DFT results

compound & space group & system & theory & remark & result \\
\hline
clean (0001) surface of ruthenium & - & B atom (in BCl2; bonded to 2 Cl, and to 3 Ru of the surface) of reacted BCl3 (split into BCl2 (on Ru) and Cl (on Ru)), surface coverage 0.99 nm⁻² & PBEsol ΔSCF on r2SCAN+rVV10 geometries & its lab check passed, but had no case like this; other products may be lower & B 1s binding energy (referenced to the Fermi level, calibrated to one measured line) 190.36 eV \\
CH3NC(CH3)NCH adsorbate on Co(0001) & - & - & rev-vdW-DF2 & - & net charge of the adsorbed species by Bader analysis -0.66 e; ΔΦ upon adsorption (1 adsorbate per 0.85 nm²) -1.61 eV; largest harmonic frequency of the adsorbed species 3063 cm^-1 \\
amorphous InGaZnO4 & - & Zn atom (bonded to 6 O at 2.03 to 2.38 Å), defect-free, quenched sample 7 & LAK on r2SCAN geometries & such values missed their lab check; a learned potential made the glass & nuclear quadrupole coupling constant C_Q of ⁶⁷Zn 21.9 MHz \\
α-cristobalite SiO2(101) with 4.9 single silanols per nm² & - & etch step (*CH2)2(*O)SiF + H(g) → (*CH2)(*O)SiF• + *CH3 (H• breaking the Si-C back bond, from the C side; CH2 in place of two of the site's O neighbours), 1.63 nm² cell & rev-vdW-DF2//r2SCAN+rVV10 & not checked against measurements; the product probably lies well above its usual form & reaction energy from the separated reactants to the product -0.33 eV \\
single Ir adatom at an A-type step on Ir(111) with 50% Ni in the edge row, at every other site & - & - & PBEsol & the same calculation in r2SCAN+rVV10 missed its lab check on metal adatoms; the adatom is metastable, as it's lower once it enters or rearranges the surface; the added element's arrangement is assumed & atomic adsorption energy at the ascending step edge, relative to the free atom (negative if bound) -7.608 eV \\
CN(ads) → C(ads) + N(ads) on Mo(321) & - & - & r2SCAN+rVV10//rev-vdW-DF2 & not checked against measurements & reaction energy E_rxn, non-interacting separate adsorbates -0.23 eV \\
gaseous SiI(OMe)3 & - & name: iodotrimethoxysilane & ωB97M-V//ωB97X-D3(BJ) & not checked against measurements; the ion is at best metastable & adiabatic electron affinity Eea -0.10 eV; negative-ion vertical detachment energy 2.05 eV \\
Si(100)-(2×1), with one Br on each dimer atom & - & one impact of a neutral 25 eV Ar atom, incident along the normal, aimed at a point 0.1 Å from the highest Si atom, on a line that passes 0.77 Å from Br 2.1 Å above the top and 0.10 Å from Si at the top, slab at 0 K, at the moment of the greatest force on the projectile & r2SCAN & not checked against measurements; one trajectory, not a mean & potential energy referenced to the undisturbed surface and a distant projectile 14.56 eV \\
interstitial H near a-SiO2 on a-InGaZnO4, model 2 & - & d = 0.9 Å from interface 2 into a-SiO2, bonding: 1 O (q = +1), 1 Zn (q = -1) & HSE06 & one site in one model; its depth differs with its charge & net spin moment of the cell at charge +1 0.00 μ_B; closest-neighbor bond length of the H atom, to O, charge state +1 0.967 Å; IAO charge of the H atom, charge state +1 0.35 e \\
2H-MoSe2 (P63/mmc) with Cl on 2.08% of the Se sites (6.7×10²⁰ cm⁻³) & - & bulk layered crystal, periodic array of neutral dopants, at the undoped r2SCAN+rVV10 lattice, no spin-orbit coupling & LAK on r2SCAN+rVV10 geometries & the same calculation in HSE06 missed its lab check; the sampled k-points may miss some valleys & optical effective mass of the undoped host with the same number of electrons added in a jellium background 0.679 m₀; unscreened plasma frequency of the undoped host with the same number of electrons in a jellium background 1.17 eV \\
reaction WCl5(OH)⁺(g) → WCl4(OH)(g) + Cl⁺(g) & - & - & ωB97M-V//ωB97X-D3(BJ) & not checked against measurements & dissociation energy D_0 4.97 eV \\
CoSi & P213 & interstitial P & LAK + defect scattering theory & not checked against measurements; only the initial slope, as a whole at.% may add far less; may not be converged with the cell's size; a host atom left its site as it relaxed & dilute-limit defect resistivity per at.% 2540 μΩ cm per at.% \\
V_Si defect in the near-interface region of SiO2-on-Si0.75Ge0.25(110) with Si0.75Ge0.25 pseudomorphically strained to Si & - & in the Si0.75Ge0.25, 4.5 Å away from interface 2, site bonded to 1 germanium and 3 silicon atoms & HSE06 & one site in one model; a nearby site is lower; a lower state of another sort isn't counted; this method missed its lab check & ε_vert(-1→-2) − E_VBM(Si0.75Ge0.25) 1.04 eV; E_relax after vertical transition (-1 → -2) 0.26 eV; ε_vert(-2→-1) − E_VBM(Si0.75Ge0.25) 0.56 eV; E_relax after vertical transition (-2 → -1) 0.22 eV; mass-weighted atomic displacement on charge capture or emission, ΔQ (-1/-2) 5.2 amu^½ Å \\
amorphous InGaZnO_x (In/Ga/Zn molar ratio 1/1/2) & - & O atom (bonded to 1 In and 2 Ga; to 1 In, 2 Ga and 1 Zn without the defect; 3.76 Å from the defect) at interstitial H (charge +1; as a hydroxyl; nearest metals Zn at 2.6 Å, In at 2.6 Å, In at 2.8 Å, Zn at 2.8 Å and Ga at 3.0 Å) & LAK on r2SCAN geometries & such values missed their lab check; a learned potential made the glass & nuclear quadrupole coupling constant C_Q of ¹⁷O 4.62 MHz \\
otherwise H-covered Si(001)-2×1 & - & reaction SiH3CH3(g) → SiH3* + CH3* (dissociative adsorption) at neighbouring atoms of two dimers in one row (bare Ge and bare Ge), 2.36 nm² cell & r2SCAN+rVV10 & - & transition-state interatomic distance of the Si–Ge bond made in the reaction 2.81 Å; transition-state interatomic distance of the C–Ge bond made in the reaction 2.36 Å; TS bond length of the Si–C bond that is cleaved 2.06 Å; lower-bound estimate of the transition structure's imaginary frequency 331 cm^-1 \\
free-standing α-Ga2O3 in the corundum structure (R-3c, (11-20) slab, thickness = 6 cation layers) & - & indexed with a = 5.0 Å, b = 5.0 Å, c = 13.4 Å, coverage of 2 H2O per 39 Å² on each surface & r2SCAN+rVV10 & not checked against measurements; sensitive to the arrangement of H; the k-mesh can miss a band edge & VBM depth below the mean vacuum level of the two faces 6.56 eV; average electron affinity (EA) of the top and bottom surfaces 2.99 eV; calculated energy band gap (counting any surface states) 3.57 eV \\
4H-SiC (P63mc) with N on 1.56% of the C sites (7.6×10²⁰ cm⁻³) & - & periodic array of neutral dopants, site beside 4 Si (quasi-cubic), at the undoped r2SCAN lattice, site symmetry 3m, no spin-orbit coupling & LAK on r2SCAN geometries & the same calculation in HSE06 missed its lab check; another form is close in energy, and other methods may prefer it & optical m* for n-type carriers 0.435 m₀; unscreened plasma frequency 1.55 eV \\
gaseous GeCl3(O2CH)⁻ & - & doublet, anion of: trichloro(formato)germane & ωB97X-D3(BJ) & - & center-to-ligand d_min(Ge–Cl) 2.211 Å; largest Ge–Cl separation between centre and ligand 2.336 Å; center-to-ligand d_min(Ge–O) 1.875 Å; largest Ge–O separation between centre and ligand 2.931 Å; narrowest Cl–Ge–Cl angle 100 deg; widest angle at germanium between two Ge–Cl bonds 157 deg \\
second transition state in the aqueous cleavage of the Si-N bond of Si(NH2)3-N(SiH3)2 (a cluster model of silicon nitride) by HF with acetic acid & - & 3 further explicit waters, etchant at 1 mol/L, its parts already together, associative path; at this point: H transfer & B3LYP-D4/C-PCM & - & length of the Si–N bond to the leaving group 1.757 Å; imaginary frequency magnitude 485 cm^-1 \\
NiSi & Pnma, orthorhombic & S bound to the Si vacancy, S coordinated by 6 Ni and 2 Si & r2SCAN & not checked against measurements & binding energy of interstitial sulfur to the vacancy excluding ZPE (positive for attraction) 4.16 eV; Eb of interstitial S to the vacancy (with ZPE, Eb > 0 for attraction) 4.16 eV \\
gaseous SnF(OH)2 & - & name: fluorodihydroxotin & binary-encounter-Bethe (BEB) theory on Hartree-Fock orbitals with an ωB97M-V threshold & not checked against measurements & total electron impact ionisation cross-section at 70 eV 7.27 Å²; total electron impact ionisation cross-section at 100 eV 7.45 Å²; total electron impact ionisation cross-section at 200 eV 6.39 Å²; total electron impact ionisation cross-section at 500 eV 4.00 Å²; total electron impact ionisation cross-section at 1000 eV 2.49 Å² \\
single Ru impurity atom in fluorosilicate glass (FSG) (SiOF) with 7% F & - & q = +1, ensemble mean over amorphous models, lowest-energy site in each & r2SCAN & the glass is a bond-switching model & net Bader charge of Ru 0.81 e; net spin moment 3 μ_B \\
gaseous La(iPr-fmd)2⁺ & - & singlet, cation of: bis(N,N'-diisopropylformamidinato)lanthanum & ωB97X-D3(BJ) & - & center-to-ligand d_min(La–N) 2.366 Å; largest La–N separation between centre and ligand 2.464 Å; narrowest N–La–N angle 57 deg; widest angle at lanthanum between two La–N bonds 153 deg \\
bare NiAl(110) & - & bis(cyclopentadienyl)ruthenium adsorbed, 0.92 nm² cell & r2SCAN+rVV10 & - & minimum interatomic distance between H of the adsorbed molecule and Ni of the substrate surface 2.72 Å; q_Bader of the adsorbed molecule -0.04 e \\